{"formula": "AlCl3 adsorbed on α-cristobalite SiO2(101) with 4.9 OCH3 per nm²", "case": "coverage 0.61 per nm², intact", "xc": "RPA+rSE@PBEsol//r2SCAN+rVV10", "remark": "not checked against measurements; counts from the monomer, though the vapour can be largely dimers; at best metastable, as a reacted form is lower in r2SCAN+rVV10", "adsorption energy (negative if bound) [eV]": -1.63}